Computed values

InAl2P3 (Cm), Cd-for-In substitution, 1 in 6
functional: r2SCAN meta-GGA
remark: doubtful: it includes the strain energy of another functional's geometry
substitution energy E_sub: 1.36 eV